Within DFT-HSE06, the (010) surface of La3Al2Sn2 (Immm) (4.6 Å film) is found to have a density of electronic states g(E) within roughly 0.2 eV on either side of the Fermi level of 0.703 states/eV per atom.

C2 Ga1 In1 V4 (P-6m2, #187) was studied in DFT-r2SCAN, where its density of electronic states g(E) within roughly 0.2 eV on either side of the Fermi level equals 0.591 states/eV per atom.

Within DFT-r2SCAN, the (11-20) face of Ca2 Ga2 La1 Zn2 (R-3m, #166) (4.4 Å film) is found to have a density of electronic states g(E) within roughly 0.2 eV on either side of the Fermi level of 0.698 states/eV per atom.

The (100) face of Cu1 Pd2 Zr1 (I4/mmm, #139) (7.9 Å film) was studied in DFT-HSE06, where its density of electronic states g(E) within roughly 0.2 eV on either side of the Fermi level equals 0.714 states/eV per atom.

A (001) film of Pd2Al (about 15 Å thick, with Ag for the outermost Pd) was studied in LDA (VWN) (remark: doubtful), where its density of electronic states g(E) within roughly 0.2 eV on either side of the Fermi level equals 0.366 states/eV per atom.

Mn4 Nb5 Ru1 (P4/mmm, #123) was studied in WC, where its density of electronic states g(E) within roughly 0.2 eV on either side of the Fermi level equals 0.541 states/eV per atom.

Within DFT-HSE06, the (100) surface of Ag3Al (C2/m) (6.0 Å film) is found to have a density of electronic states g(E) within roughly 0.2 eV on either side of the Fermi level of 0.295 states/eV per atom.

Within DFT-r2SCAN, the (100) surface of TaCo2Al5 (I4/mmm) (3.9 Å film) is found to have a density of electronic states g(E) within roughly 0.2 eV on either side of the Fermi level of 0.592 states/eV per atom, a spin polarisation in the vicinity of the Fermi level of -21.31 % and a largest atomic spin magnetic moment of 1.347 μB.